DFT results

[r2SCAN+rVV10] tetragonal As1 Ba1 Fe2 P1 (I4mm): density of states within about 0.2 eV of the Fermi level = 0.552 states/eV per atom
[DFT-PBEsol] trigonal Ag1 Br6 Cu1 (P312): energy of formation = -0.22 eV per atom
[hybrid DFT (HSE06)] hexagonal Hf1 Pd2 (P6/mmm): volume = 17.1 Å³ per atom
[HLE17] hexagonal Al1 B1 Cr2 (P63/mmc), +1.6% [11-20] uniaxial strain, lateral dimensions fixed: density of states within about 0.2 eV of the Fermi level = 0.867 states/eV per atom
[DFT (r2SCAN)] PdNi2Al (P4/mmm), -1.5% uniaxial strain along [001]: net moment = 0.21 μB per atom
[DFT (LDA)] tetragonal Ag1 As1 Ga2 S2 (I-4m2): volume = 21.2 Å³ per atom
[hybrid DFT (HSE06)] trigonal Na2 O2 Sr1 (P-3m1): computed band gap = 4.27 eV
[DFT (r2SCAN)] tetragonal Cu2 Hf1 Sc3 (P4/mmm): energy of formation = -0.17 eV per atom
[rev-vdW-DF2] cubic Li2 Pt1 Sb1 (F-43m): volume = 16.2 Å³ per atom
[r2SCAN+rVV10] rhombohedral Cd1 Mg1 Te3 Zn1 (R3m): volume = 32.0 Å³ per atom
[PET-OMAD-S (machine-learned potential)] cubic C1 Hf3 N3 Nb1 (Pm-3m): shear modulus (Hill average) = 157.3 GPa, Young's modulus (Hill average) = 393.4 GPa, elastic constant C11 = 571.4 GPa, elastic constant C12 = 108.6 GPa, elastic constant C44 = 121.0 GPa, Poisson's ratio (Hill average) = 0.251
[DFT (r2SCAN)] rhombohedral Co2 Li1 Na1 O4 (R-3m), 1/1 superlattice: volume = 8.6 Å³ per atom
[vdW-DF-C09] L10 IrMn (P4/mmm), +2.25% [001] uniaxial strain, lateral dimensions fixed: density of states within about 0.4 eV of the Fermi level = 1.143 states/eV per atom, largest spin moment on one atom = 2.637 μB
[DFT-PBEsol] monoclinic Ba3 Ga2 Pd3 Si1 Zn3 (Cm): bulk modulus = 57 GPa
[Hartree-Fock] rhombohedral Hg1 Mg4 S1 Te4 (R3m): volume = 33.5 Å³ per atom
[GW (G0W0@r2SCAN)] tetragonal Ca1 Fe2 S4 (I4/m): computed band gap = 2.62 eV